Simulation summary

amorphous InGaZnO$_4$ quenched at 270 K/ps, In atom (with a share of the trapped electrons; neighbours O at 2.09, 2.14, 2.15 and 2.44 Å; nearest metal In at 2.86 Å; 2.17 Å from the defect) at an O vacancy (charge 0; the missing O was bonded to 2 In and 1 Ga; nearest metals In at 1.0 Å, In at 2.2 Å, Ga at 2.9 Å, Ga at 3.4 Å and Zn at 3.7 Å); DFT (r2SCAN) (remark: a learned potential made the glass; the structure isn't a minimum in HSE06); gain of s electrons in the atom's sphere (relative to the same atom without the defect) 0.10